Simulation summary

At the DFT-r2SCAN level, BaAg2IrF8 (P2/m) (+1.5% biaxial strain in the (100) plane) shows a mean density of states in a window of roughly ±0.4 eV centred on E_F of 0.378 states/eV per atom, a spin polarization near E_F of -53.06 %, a maximum site-projected spin moment of 0.640 μB, a strain energy E_s of 1.277 meV atom⁻¹ and an avg. in-plane stress (+ = tension) of 1.219 GPa.

At the DFT-r2SCAN level, trigonal NbGeC2 (#156) ((0001) biaxial strain, ε = +1%) shows a mean density of states in a window of roughly ±0.4 eV centred on E_F of 0.301 states/eV per atom, a strain energy E_s of 2.879 meV atom⁻¹ and an avg. in-plane stress (+ = tension) of 3.667 GPa.

At the DFT-r2SCAN level, rhombohedral Pb3Si4C2Ge5 (#160) (at the lattice parameters of Sn3Si4C2Ge5) shows a mean density of states in a window of roughly ±0.4 eV centred on E_F of 0.166 states/eV per atom.

According to DFT (LDA), Au2SnBi (P3m1) has a mean density of states in a window of roughly ±0.4 eV centred on E_F of 0.409 states/eV per atom.

According to SOGGA, cubic Pd3NiFe12 (#221) has a mean density of states in a window of roughly ±0.4 eV centred on E_F of 1.036 states/eV per atom, a spin polarization near E_F of -59.49 % and a maximum site-projected spin moment of 2.797 μB.

According to MS-B86bl, trigonal BiIrLaO6 (#163) (at the lattice parameters of LaIrSbO6) has a mean density of states in a window of roughly ±0.4 eV centred on E_F of 0.392 states/eV per atom, a spin polarization near E_F of -46.00 % and a maximum site-projected spin moment of 0.644 μB.

At the DFT-PBEsol level, Mn3Pt4Ni4 (Immm) (-2.25% biaxial strain in the (001) plane, other dimensions held) (remark: not the ground state) shows a mean density of states in a window of roughly ±0.4 eV centred on E_F of 1.350 states/eV per atom, a spin polarization near E_F of 30.39 %, a maximum site-projected spin moment of 2.811 μB, a strain energy E_s of 16.73 meV atom⁻¹ and an avg. in-plane stress (+ = tension) of -10.69 GPa.

At the DFT-PBEsol level, orthorhombic MoTa11 (#65) shows a mean density of states in a window of roughly ±0.4 eV centred on E_F of 1.206 states/eV per atom.

At the DFT-PBEsol level, triclinic W2Sc2BC2 (#1) ((001) biaxial strain, ε = -0.8%) shows a mean density of states in a window of roughly ±0.4 eV centred on E_F of 0.415 states/eV per atom, a strain energy E_s of 2.117 meV atom⁻¹ and an avg. in-plane stress (+ = tension) of -3.316 GPa.

According to DFT-PBEsol, orthorhombic Zn6Mn (#65) has a mean density of states in a window of roughly ±0.4 eV centred on E_F of 0.486 states/eV per atom, a spin polarization near E_F of -33.08 % and a maximum site-projected spin moment of 2.751 μB.

According to DFT (LDA), orthorhombic Zn4CuIr3 (#47) has a mean density of states in a window of roughly ±0.4 eV centred on E_F of 0.432 states/eV per atom.

According to DFT-r2SCAN, tetragonal Nb5Ba2O9 (#123) ((001) biaxial strain, ε = +3%) has a mean density of states in a window of roughly ±0.4 eV centred on E_F of 0.196 states/eV per atom, a strain energy E_s of 29.87 meV atom⁻¹ and an avg. in-plane stress (+ = tension) of 11.16 GPa.

At the DFT-r2SCAN level, tetragonal Fe4Pd3Pt (#139) (spins antiparallel between neighbouring (001) planes) shows a mean density of states in a window of roughly ±0.4 eV centred on E_F of 0.720 states/eV per atom and a maximum site-projected spin moment of 3.191 μB.

According to DFT-PBEsol, orthorhombic AuRhTa12Sb2 (#25) ((001) biaxial strain, ε = -0.8%) has a mean density of states in a window of roughly ±0.4 eV centred on E_F of 0.815 states/eV per atom, a strain energy E_s of 3.177 meV atom⁻¹ and an avg. in-plane stress (+ = tension) of -3.729 GPa.

According to TM, monoclinic Li3Pt3Ca5Sr (#8) (P = 2 GPa) (remark: doubtful: the average over energy may be far from the value at the Fermi level itself, and can even change the other way) has a mean density of states in a window of roughly ±0.4 eV centred on E_F of 0.549 states/eV per atom.

According to DFT-PBEsol, monoclinic ordered PtTe0.75Se1.25 (#6) has a mean density of states in a window of roughly ±0.4 eV centred on E_F of 0.384 states/eV per atom.

At the OFR2 level, tetragonal SnZn3Ag12 (#123) shows a mean density of states in a window of roughly ±0.4 eV centred on E_F of 0.259 states/eV per atom.

According to DFT-PBEsol, triclinic In4Au5AgSb4 (#2) ((100) biaxial strain, ε = +1%) has a mean density of states in a window of roughly ±0.4 eV centred on E_F of 0.384 states/eV per atom, a strain energy E_s of 1.251 meV atom⁻¹ and an avg. in-plane stress (+ = tension) of 0.915 GPa.

According to DFT-PBEsol, monoclinic Ga2InAg3Se6 (#12) (uniaxially strained by +1.5% along [100]) has a mean density of states in a window of roughly ±0.4 eV centred on E_F of 0.350 states/eV per atom, a strain energy E_s of 0.886 meV atom⁻¹ and a uniaxial stress (+ tensile, − compressive) of 0.982 GPa.

According to optB88-vdW, Ba3TiAl2O9 (P-3m1) (on the lattice of Sr3TiAl2O9) has a mean density of states in a window of roughly ±0.4 eV centred on E_F of 0.680 states/eV per atom.

Experiment gives ThMn2Si2 (tetragonal, I4/mmm) an ordered moment of 1.75 μB (for Mn). At the DFT (LDA) level, ThMn2Si2 (I4/mmm) (spins up-up-down) shows a mean density of states in a window of roughly ±0.4 eV centred on E_F of 0.795 states/eV per atom, a spin polarization near E_F of -8.56 % and a maximum site-projected spin moment of 1.568 μB.

According to SG4, Ga2Al3O8 (C2/m) has a mean density of states in a window of roughly ±0.4 eV centred on E_F of 0.392 states/eV per atom.

According to SCAN+rVV10, trigonal Pt3VSe6Te2 (#156) (uniaxially strained by -2% along [11-20]) (remark: doubtful: the cells may differ in a second way, such as a distortion that only some of them made, so their differences needn't come from the stated change) has a mean density of states in a window of roughly ±0.4 eV centred on E_F of 0.289 states/eV per atom.

According to DFT-r2SCAN, rhombohedral Nb5TaC6 (#155) (under biaxial strain of -1.5% in the (0001) plane, other dimensions fixed) has a mean density of states in a window of roughly ±0.4 eV centred on E_F of 0.393 states/eV per atom, a strain energy E_s of 11.57 meV atom⁻¹ and an avg. in-plane stress (+ = tension) of -9.639 GPa.

At the r²SCAN+SOC level, trigonal AuPd2Te6 (#162) (P-31m-type order, 67% pairs of dissimilar atoms) shows a mean density of states in a window of roughly ±0.4 eV centred on E_F of 0.500 states/eV per atom.

At the HISS level, YMn3Ga9 (C2/m) shows a mean density of states in a window of roughly ±0.4 eV centred on E_F of 0.277 states/eV per atom, a spin polarization near E_F of -19.53 % and a maximum site-projected spin moment of 3.736 μB.

According to DFT-HSE06, orthorhombic Ni6CoFe (#63) ((010) biaxial strain, ε = +0.5%) has a mean density of states in a window of roughly ±0.4 eV centred on E_F of 0.299 states/eV per atom, a spin polarization near E_F of -29.54 % and a maximum site-projected spin moment of 3.410 μB.

At the SOGGA level, trigonal MoNb4Si3C8 (#156) ((0001) biaxial strain, ε = +0.8%) (remark: doubtful: the average over energy may be far from the value at the Fermi level itself, and can even change the other way) shows a mean density of states in a window of roughly ±0.4 eV centred on E_F of 0.462 states/eV per atom.

According to DFT (LDA), Mn5FePt2Ni8 (P-1) has a mean density of states in a window of roughly ±0.4 eV centred on E_F of 1.381 states/eV per atom, a spin polarization near E_F of 13.67 % and a maximum site-projected spin moment of 2.921 μB.

According to DFT-r2SCAN, tetragonal PtMnLaGe2 (#119) has a mean density of states in a window of roughly ±0.4 eV centred on E_F of 0.381 states/eV per atom and a maximum site-projected spin moment of 3.934 μB.

At the DFT-r2SCAN level, hexagonal CdHf3C2 (#194) shows a mean density of states in a window of roughly ±0.4 eV centred on E_F of 0.332 states/eV per atom.

According to LDA (VWN), rhombohedral Ni2CoRuSi8 (#166) has a mean density of states in a window of roughly ±0.4 eV centred on E_F of 0.276 states/eV per atom.